DFT results

La2Fe2B2C [C2/m] was studied in r2SCAN, where its bulk modulus equals 95 GPa.
Within r2SCAN, trigonal BaCaMg2Si2 [P-3m1] is found to have a bulk modulus of 44 GPa.
Within r2SCAN+U, Mn3O4F2 [P-1] is found to have a bulk modulus of 188 GPa.
Within r2SCAN+rVV10, monoclinic SrLa4Se5 [C2/m] is found to have a bulk modulus of 69 GPa.